compound; symmetry; case; experimental value; method; theoretical band gap [eV]
CaBa3O4; No. 65; -; -; DSH; 4.6
AlMo3W3Ta; No. 146; -; -; HISS; 0.0
GaSiCN; P3m1; on the lattice of AlSiCN; -; WC; 3.2
WNa2O4; No. 121; -; -; DFT-HSE06; 6.3
NbFr2SeCl5; No. 107; -; -; r2SCANh; 2.6
ZnK2GeO4; No. 82; keeping the K2CdGeO4 lattice; -; DD-r2SCANH; 6.2
InLaTe2; No. 160; uniaxial strain ε = -1% along [11-20]; -; DFT-HSE06; 0.9
BiTeF; No. 186; (0001) plane strained biaxially by +2%, remaining dimensions unchanged; -; DFT-r2SCAN; 1.4
TiSi3C4; No. 38; +2% (001) biaxial strain; -; PBEsol+DMFT; 1.4
Ti2CN4; No. 164; -; -; DFT-HSE06; 1.8
MoNbV2C3; No. 160; -; -; DFT-HSE06; 0.0
TiNbSn2As2; P4mm; -; -; TPSS; 0.0
Sn2RbCsO3; No. 166; under an applied pressure of 4.5 GPa; -; r2SCAN-L; 0.9
SnCaSr; No. 62; -; -; CAM-B3LYP+SOC; 3.0
IrSbTe; No. 198; -; -; DFT (LDA); 0.6
Zr2SSeTe2; P3m1; -2% biaxial strain in the (0001) plane; -; DFT-HSE06; 0.0
8H-SiC; P63mc; -; band gap = 2.86 eV (8H, indirect, exciton gap); DD-RSH-CAM; 2.9
BeMg3Se4; No. 215; -; -; evGW0@PBEsol; 4.2
YTiS; P4/nmm; -; -; DFT-HSE06; 0.0
orthorhombic SiS2; No. 72; +5.4% shear deformation between [100] and [010]; -; DFT (LDA); 2.5
HfTiSi; P4/nmm; +0.8% uniaxial strain along [110]; -; r2SCAN+SOC; 0.0
θ-Al2O3; C2/m; +1.6% uniaxial strain along [100]; unstrained Al2O3 (θ, C2/m): band gap = 7.4 eV; DFT-r2SCAN; 5.5
Cd5Ca; No. 191; keeping the CaAu5 lattice; -; WC; 0.0
Na2CuPS4; I-42m; -; -; DFT-HSE06; 2.7